orthorhombic Ni2Fe (Cmcm, no. 63) by MACE-MPA-0 (machine-learned potential) => volume 11.3 Å³/atom
trigonal Sn2Pb3MgSe6 (P3m1, no. 156), neutral tin vacancy defect (site 1 of 2), 36-atom cell by PBEsol => calculated gap between filled and empty levels 0.000 eV